o-ZrO₂(010) surface (polar Pca21 phase), polar axis c, with water at a chemical potential of -1.0 eV from a free molecule's energy at 0 K, lowest termination found | r2SCAN+rVV10 (remark: this method missed its lab check) | surface energy 1.07 J/m²
monoclinic P21/c Hf₀.₅Zr₀.₅O₂(-101), bare, lowest termination found | r2SCAN+rVV10 (remark: not checked against measurements) | surface energy 1.74 J/m²
the (100) surface of α-PbO2-type (Pbcn) TiO2, bare, lowest termination found | r2SCAN+rVV10 (remark: not checked against measurements) | surface energy 1.73 J/m²